Computed values

We ran SevenNet-0 (machine-learned potential) on Ir$_7$Cd in Fm$\bar{3}$m and found that its ΔE$_f$ is 0.12 eV atom⁻¹. We ran LDA on PbHg$_4$SeTe$_4$ in Imm2 (remark: doubtful: it includes the strain energy of another functional's geometry) and found that its ΔE$_f$ is -0.11 eV atom⁻¹. When CrRuCo$_4$Al$_2$ in R$\bar{3}$m is calculated with optB88-vdW (remark: doubtful: it includes the strain energy of another functional's geometry), the ΔE$_f$ is -0.19 eV atom⁻¹. When Co$_6$PdFe in Pmm2 is calculated with PET-OMat-S (machine-learned potential), the ΔE$_f$ is 0.03 eV atom⁻¹. We ran RPA@r²SCAN on W2ReS6 in P-6m2 and found that its ΔE$_f$ is -0.76 eV atom⁻¹. We ran r2SCAN on SrBiFeTiO$_6$ in R3 (remark: not the ground state) and found that its ΔE$_f$ is -2.44 eV atom⁻¹. We ran HSE06 on LaCsSeTe in R3m and found that its ΔE$_f$ is -1.85 eV atom⁻¹. We ran TPSS on lead cobalt tungstate in Fm$\bar{3}$m (remark: doubtful: it includes the strain energy of another functional's geometry) and found that its ΔE$_f$ is -1.50 eV atom⁻¹. We ran r2SCAN on Li$_3$MgMo$_2$Pd$_{18}$ in I4mm and found that its ΔE$_f$ is -0.22 eV atom⁻¹. When Pb$_2$LaBiO$_6$ in C2/m is calculated with r2SCAN, the ΔE$_f$ is -1.79 eV atom⁻¹. We ran r2SCAN on Cu2Au6In in Immm and found that its ΔE$_f$ is -0.06 eV atom⁻¹. We ran rVV10 on C$_{14}$H$_{10}$N$_4$ in P$\bar{1}$ and found that its ΔE$_f$ is 0.02 eV atom⁻¹. We ran LDA on CePd2Zn3 in P6/mmm (remark: doubtful: it includes the strain energy of another functional's geometry) and found that its ΔE$_f$ is -0.53 eV atom⁻¹. We ran PBEsol on Cs5CoSeO2 in P4/mmm and found that its ΔE$_f$ is -1.07 eV atom⁻¹. When Nb$_2$Pd in Fmmm is calculated with PBEsol, the ΔE$_f$ is -0.25 eV atom⁻¹. When ordered Zr$_{0.2}$Ti$_{0.8}$Se$_2$ in P$\bar{3}$m1 is calculated with rev-vdW-DF2 (remark: doubtful: it includes the strain energy of another functional's geometry), the ΔE$_f$ is -1.18 eV atom⁻¹.